First-principles data

formula & space group & system & method & V/N [A^3/atom] \\
\hline
Mg3PN3 & P63/mmc & at 1.5 GPa & r2SCAN & 12.8 \\